DFT results

| formula | system | theory | remark | net s spin on the atom (in its PAW sphere) [electrons] | net p spin on the atom (in its PAW sphere) [electrons] | net d spin on the atom (in its PAW sphere) [electrons] |
|---|---|---|---|---|---|---|
| amorphous InGaZnO<sub>4</sub> quenched at 3 K/ps | Ga atom (neighbours O at 1.79, 1.84, 1.87 and 1.89 Å; nearest metal Zn at 2.90 Å; 4.47 Å from the defect) at an O vacancy (charge +1; the missing O was bonded to 1 Ga and 2 Zn; nearest metals Ga at 1.8 Å, Zn at 2.1 Å, Zn at 2.1 Å, Zn at 3.2 Å and Zn at 3.5 Å) | LAK on r²SCAN geometries | a learned potential made the glass; this form is never the stable one in HSE06 | 0.004 | 0.005 | 0.001 |